| Crystal | System | Functional | net upward shift of the fluorine atom 6.83 fs into the trajectory [Å] | net upward shift of the fluorine atom 15.28 fs into the trajectory [Å] | net upward shift of the fluorine atom 24.37 fs into the trajectory [Å] | net upward shift of the fluorine atom 38.71 fs into the trajectory [Å] | net upward shift of the fluorine atom 57.13 fs into the trajectory [Å] |
|---|---|---|---|---|---|---|---|
| (111) face of silicon with F at a coverage of 7.8 nm⁻² substituting for H in an original termination of one H per outermost atom | recoil ejection of F from the surface, individual trajectory of fluorine recoiling perpendicularly outward from the very top of the slab, initial kinetic energy 6.778 eV, 1 F–Si bond to the surface, 0 K, 1.15 nm² cell | r²SCAN molecular dynamics | 0.53 | 1.06 | 1.50 | 2.03 | 2.56 |